We ran HSE06 on diffusion of interstitial Co in zincblende AlAs (1+ charge state, unpaired electrons: 2) and found that its ΔEm for three-dimensional migration is 0.81 eV.

When vacancy-assisted diffusion of substitutional Si on Al sites in θ-Al₂O₃ (2- charge state) is calculated with RPA+ on r2SCAN's orbitals (remark: this method missed its lab check), the Em along [0 1 0] is 3.44 eV.

When diffusion of interstitial Cu in β-Ga₂O₃ (1+ charge state) is calculated with HSE06, the Em along [0 1 0] is 0.16 eV.

We ran HSE06 on diffusion of interstitial Co in bixbyite Y₂O₃ (1+ charge state, unpaired electrons: 2) and found that its ΔEm for 3D migration is 1.13 eV.

When S migration by the vacancy mechanism in SiC (4H, on Si's site, paired with a vacancy of Si, charge +1, unpaired electrons: 1) is calculated with r2SCAN (remark: this method missed its lab check), the Em in the (0 0 1) plane is 5.70 eV.

We ran r2SCAN on a learned potential's paths on Ca migration by the interstitial mechanism in Ca2Ta2O7 [Fd-3m] (charge: 2, path: the easiest) and found that its barrier height for migration is 1.21 eV.

We ran r2SCAN on a learned potential's paths on S migration by the interstitial mechanism in Zn4SeS3 [P-43m] (path: the easiest) and found that its barrier height for migration is 0.56 eV.

We ran HSE06 on vacancy-assisted diffusion of substitutional Cl on O sites in monoclinic ZrO₂ (3+ charge state) and found that its Em in the (1 0 0) plane is 1.91 eV and its highest saddle-point energy for solute jumps is 1.60 eV.

When migration of the O vacancy in hexagonal La₂O₃ (2+ charge state) is calculated with RPA+ on HSE06's orbitals (remark: not checked against measurements), the migration energy for a single jump over the shortest distance (2.89 Å) is 0.78 eV.

When diffusion of interstitial Ag in rhombohedral LaAlO₃ (1+ charge state) is calculated with HSE06, the ΔEm for 3D migration is 1.17 eV.

We ran r2SCAN on diffusion of interstitial Cu in zincblende GaSb (1+ charge state) and found that its ΔEm for 3D migration is 0.22 eV.

When diffusion of interstitial Cr in ordered zincblende InGaAs₂ (1+ charge state, unpaired electrons: 5) is calculated with HSE06, the Em in the (0 0 1) plane is 0.42 eV.

When H migration by the interstitial mechanism in HfO2 [Pca21] (polar orthorhombic, charge +1) is calculated with HSE06, the Em along [0 0 1] is 0.83 eV.

We ran r2SCAN on Ni migration by the interstitial mechanism in TiO2 (rutile, charge +2, unpaired electrons: 2) (remark: By the program's test, r2SCAN's top is a crossing of two electronic states, and not a smooth saddle; this method missed its lab check) and found that its Em along [0 0 1] is 0.95 eV.

When diffusion of interstitial Hf in bulk 2H-MoS₂ (neutral charge state) is calculated with r2SCAN (remark: In r2SCAN a form with the displaced host atom further from the guest, or the host further rearranged, lies up to 0.3 eV below the lowest compact form; If the spin changes on the way, to 2 unpaired electrons, the barrier in r2SCAN could be as low as 1.14 eV), the Em in the (0 0 1) plane is 1.25 eV and the migration barrier ΔEm in all three dimensions (upper limit) is 2.42 eV.

When diffusion of interstitial Cl in tetragonal SrTiO₃ (1+ charge state) is calculated with RPA+ on r2SCAN's orbitals (remark: this method missed its lab check), the ΔEm for three-dimensional migration is 1.70 eV.

We ran HSE06 on diffusion of interstitial In in garnet Y₃Al₅O₁₂ (3+ charge state) and found that its ΔEm for 3D migration is 1.33 eV.

We ran RPA+ on r2SCAN's orbitals on diffusion of interstitial Co in wurtzite GaN (2+ charge state, unpaired electrons: 3) (remark: this method missed its lab check) and found that its Em in the (0 0 1) plane is 1.33 eV.

We ran HSE06 on a learned potential's paths on Se migration by the interstitial mechanism in WMoSe4 [P-6m2] (path: the easiest) and found that its barrier height for migration is 0.32 eV.

We ran HSE06 on vacancy-assisted diffusion of substitutional S on Se sites in zincblende ZnSe (neutral charge state) and found that its ΔEm for 3D migration is 2.57 eV.

When diffusion of interstitial W in rhombohedral YOF (2+ charge state) is calculated with HSE06 (remark: In r2SCAN the search met a form with two or more host atoms on other elements' sites, 3.1 eV under the path's top), the Em in the (0 0 1) plane is 4.31 eV.

We ran HSE06 on diffusion of interstitial H in diamond-cubic Si (1- charge state) and found that its ΔEm for three-dimensional migration is 0.46 eV.

When Si migration by the interstitial mechanism in AlN (wurtzite, charge 0) is calculated with HSE06 (remark: this method missed its lab check), the Em in the (0 0 1) plane is 0.66 eV.

We ran r2SCAN on a learned potential's paths on Cu migration by the vacancy mechanism in MnCu7 [Fm-3m] (path: the easiest) and found that its barrier height for migration is 0.75 eV.